{"formula": "Hf2TiSe6", "sg": "R-3", "case": "-1.5% biaxial strain in the (0001) plane", "xc": "HSE06+D3(BJ)", "theoretical direct band gap [eV]": 1.230, "E_strained − E_unstrained [meV atom⁻¹]": 5.162, "avg. in-plane stress (+ = tension) [GPa]": -2.493}
{"formula": "tetragonal MgBeGe2P4", "sg": "I-4, #82", "case": "constrained to the MgBeSn2P4 lattice", "xc": "r2SCAN", "εs": 12.3}
{"formula": "monoclinic TaTi3Si4", "sg": "Pm, #6", "xc": "PBEsol", "frequency of the lowest Γ-point optical mode (negative values denote imaginary frequencies) [cm-1]": 141.4, "e-ph coupling constant": 0.351, "electron MFP at 300 K [nm]": 6.062}
{"formula": "RuNi2Si3", "sg": "P4/mmm", "xc": "PBEsol", "N(E) within ~0.2 eV of EF [states/eV per atom]": 0.283, "GH [GPa]": 62.67, "Young's modulus (Voigt–Reuss–Hill average) [GPa]": 171.8, "elastic constant C11 [GPa]": 317.8, "elastic constant C12 [GPa]": 188.0, "elastic constant C13 [GPa]": 159.6}